Calculated properties

LaTiGe (space group P4/nmm), (100) facet, slab thickness = 10.3 Å
functional: HSE06
total magnetic moment per atom: 0.28 μB per atom